DFT results

MACE-MPA-0 (machine-learned potential) gives Ru2PtGa3 (space group Cmmm) a volume per atom of 14.2 Å³ per atom.